First-principles data

We ran HSE06 on LiAl2 (Fm-3m) and found that its electronic density of states near the Fermi level (within about 0.2 eV) is 0.307 states/eV per atom and its average Fermi velocity is 13.37 10⁵ m/s.